Computed values

Calculations on acetic acid adsorbed on bare bixbyite In2O3(111) (coverage 0.56 per nm², intact) with r²SCAN+rVV10 (remark: at best metastable, as a reacted form is lower in r2SCAN+rVV10) yield an adsorption-induced deformation energy of the surface of 0.64 eV, a deformation energy of the adsorbate of 1.94 eV, an adsorbate-surface interaction energy E_int at the adsorbed geometry of -3.70 eV and a non-local dispersion part of the adsorption energy of -0.31 eV.